First-principles data

[HSE06] La3BiO3 [C2/m]: calculated largest spacing between adjacent energy levels near the Fermi level = 1.057 eV, calculated highest occupied to lowest unoccupied eigenvalue gap = 1.057 eV
[HSEsol] Hf2SnSe6, sheet: calculated largest spacing between adjacent energy levels near the Fermi level = 0.881 eV, calculated highest occupied to lowest unoccupied eigenvalue gap = 0.881 eV
[rMGGAC] CaPb4S5 [Immm]: calculated largest spacing between adjacent energy levels near the Fermi level = 1.169 eV, calculated highest occupied to lowest unoccupied eigenvalue gap = 1.169 eV
[r2SCAN+rVV10] LN-type zinc metastannate, Ir on the Sn site, 1/8 substitution: calculated largest spacing between adjacent energy levels near the Fermi level = 0.496 eV, calculated highest occupied to lowest unoccupied eigenvalue gap = 0.496 eV [measured: undoped ZnSnO3 (R3c): band gap = 3.4 eV]
[LDA] rock salt calcium oxide [Fm-3m], Pd on the Ca site, 1/16 substitution: calculated largest spacing between adjacent energy levels near the Fermi level = 1.933 eV, calculated highest occupied to lowest unoccupied eigenvalue gap = 0.459 eV [measured: undoped CaO (Fm-3m): band gap = 6.9 eV (direct, from optical data)]
[HSE12s] Al7P4As3 [Cm], neutral Al-site vacancy (site 4 of 7), supercell of 42 atoms: calculated largest spacing between adjacent energy levels near the Fermi level = 1.012 eV, calculated highest occupied to lowest unoccupied eigenvalue gap = 0.608 eV, total magnetic moment per cell = 3 Bohr magnetons, maximum local spin moment = 0.315 Bohr magnetons
[PBEsol] pseudobrookite magnesium dititanate, Ga on the Mg site, with 16.7% gallium (remark: doubtful: the moment doesn't fit the electron count, so bands are partly filled on this k-mesh): calculated largest spacing between adjacent energy levels near the Fermi level = 2.896 eV, calculated highest occupied to lowest unoccupied eigenvalue gap = 0.000 eV [measured: undoped MgTi2O5 (pseudobrookite, Cmcm): band gap = 3.4 eV]
[PBE0] CuMnVO4 [Cmcm], Ti substituting for V, 1 in 4 (remark: not the ground state): calculated largest spacing between adjacent energy levels near the Fermi level = 1.557 eV, calculated highest occupied to lowest unoccupied eigenvalue gap = 0.954 eV, total magnetic moment per cell = 19 Bohr magnetons, maximum local spin moment = 4.521 Bohr magnetons
[PBEsol] Ca4Mg3H14 [P-62m], neutral Ca-on-Mg antisite defect, supercell of 63 atoms: calculated largest spacing between adjacent energy levels near the Fermi level = 2.760 eV, calculated highest occupied to lowest unoccupied eigenvalue gap = 2.760 eV
[DD-r2SCANH] 4H-zinc sulfide [P6_3mc], Sb on the S site (site 2 of 2), 1/16 substitution (remark: doubtful): calculated largest spacing between adjacent energy levels near the Fermi level = 1.938 eV, total magnetic moment per cell = 0.000 Bohr magnetons, maximum local spin moment = 0.000 Bohr magnetons [measured: undoped ZnS (4H, P63mc): band gap = 3.85 eV]
[HSE06+D3(BJ)] AgBiSBr2 [Cmcm], neutral Bi-on-Ag antisite defect, supercell of 30 atoms: calculated largest spacing between adjacent energy levels near the Fermi level = 1.055 eV, calculated highest occupied to lowest unoccupied eigenvalue gap = 0.000 eV
[HSE06] Zr3S2Se3Te, 2D form: calculated largest spacing between adjacent energy levels near the Fermi level = 0.673 eV, calculated highest occupied to lowest unoccupied eigenvalue gap = 0.673 eV
[r2SCAN] SnI2O6F2, 2D form: calculated largest spacing between adjacent energy levels near the Fermi level = 4.131 eV, calculated highest occupied to lowest unoccupied eigenvalue gap = 4.131 eV
[HSE06] H2InPO5 [P-1], neutral O vacancy (site 4 of 5), 36-atom cell: calculated largest spacing between adjacent energy levels near the Fermi level = 5.535 eV, calculated highest occupied to lowest unoccupied eigenvalue gap = 5.535 eV
[r2SCAN+rVV10] MgCd2Se3 [Cm], As on the Se site (site 2 of 6), 1/12 substitution (remark: doubtful: the moment doesn't fit the electron count, so bands are partly filled on this k-mesh): calculated largest spacing between adjacent energy levels near the Fermi level = 1.011 eV, calculated highest occupied to lowest unoccupied eigenvalue gap = 0.000 eV
[HSE06] Ga7NP2As4 [P1], Se on the As site (site 4 of 4), 1/8 substitution: calculated largest spacing between adjacent energy levels near the Fermi level = 0.594 eV, calculated highest occupied to lowest unoccupied eigenvalue gap = 0.000 eV